[HSE06 on r2SCAN geometries] amorphous InGaZnO4, H atom (neighbours Ga at 1.59 Å (which has 3 O), In at 2.39 Å (5 O); nearest O at 2.30 and 2.60 Å) at an O vacancy holding one H (charge -1; as H on metal; the missing O was bonded to 1 In, 2 Ga and 1 Zn; nearest metals Ga at 1.8 Å, Ga at 2.1 Å, In at 2.3 Å, Zn at 2.4 Å and In at 3.7 Å) (remark: such values missed their lab check, which had only other elements; a learned potential made the glass; metals trap two of the electrons, and in HSE06 such forms are almost never as stable as charge +1): quadrupole coupling C_Q of ²H = 0.069 MHz, field-gradient asymmetry η = 0.06